DFT results

With HSE06 hybrid DFT, we obtain for Ag1 In1 O5 S1 (C2/c) a calculated energy band gap of 3.41 eV. With r2SCAN meta-GGA, we obtain for Bi1 Ca2 Hg1 N1 (P4/mmm) a lowest optical-branch frequency at the BZ center (negative for an imaginary mode) of 38.50 cm-1. Calculations on LuCoBN (P4/nmm) (on the lattice of YCoBN) with r2SCAN meta-GGA yield a D(E) averaged from about 0.2 eV below to about 0.2 eV above E_F of 0.224 states/eV per atom. With r2SCAN meta-GGA, we obtain for indium antimonide (In2Sb) (P6_3/mmc) a heat of formation of 0.01 eV atom⁻¹. With r2SCAN meta-GGA, we obtain for AlGa3P2Sb2 (C2) (-3% biaxial strain in the (100) plane, other dimensions held) (remark: without LO-TO splitting) an ω_max(Γ) of 461 cm-1. Calculations on ZrAl2 (P6/mmm) with WC yield a calculated energy band gap of 0.00 eV. In experiments on ZrAl2 (P63/mmc), the band gap is 0 eV (a metal, no gap). With M05, we obtain for GaAl2BN4 (I-4) (at 2 GPa) a calculated energy band gap of 5.18 eV. Calculations on Zr2Mo intermetallic (P-3m1) (same cell size and shape as Ta2Mo) with DFT (PBEsol) yield a nearest-neighbor distance averaged over all atoms of 2.750 Å and an average nearest-neighbor distance at the 8-coordinate Zr site of 2.798 Å. Calculations on yttrium zirconium boride (YZrB4) (P6/mmm) with DFT-LDA yield a volume of 10.6 Å³/atom. Calculations on Br3 Cl1 Li2 Zn1 (Cm) with PET-OMAD-S+D3(BJ) (machine-learned potential) yield a VRH shear modulus G of 7.51 GPa, a Young's modulus (Voigt–Reuss–Hill average) of 19.97 GPa, a maximum zone-centre vibrational frequency of the computational cell of 385.9 cm-1, an energy relative to the composition-weighted average of Li2ZnBr4 and Li2ZnCl4 in their P-42m forms of 1.48 meV atom⁻¹, an isotropic Poisson ratio (VRH) of 0.329 and a speed of sound (longitudinal, polycrystalline) of 2.889 km s⁻¹. Calculations on S1 Se3 Ti2 (C2/m) with rVV10 (remark: without LO-TO splitting) yield an ω_max(Γ) of 326 cm-1. With DFT (PBEsol), we obtain for Cd2 Mg4 Se5 Te1 (P1) a speed of sound (longitudinal, polycrystalline) of 3.958 km s⁻¹, a polycrystalline transverse sound velocity of 1.856 km s⁻¹ and a Debye characteristic temperature from elastic data of 205.3 K.